With GGA-PBEsol, we obtain for Os/Hf(0001) (single adatom) a distance to the nearest Hf atom (at the easiest hop's saddle) of 2.49 Å, a height above the clean surface's outermost atom (at the easiest hop's saddle) of 1.73 Å and a magnitude of its Hirshfeld spin moment (at the easiest hop's saddle) of 0.00 μB.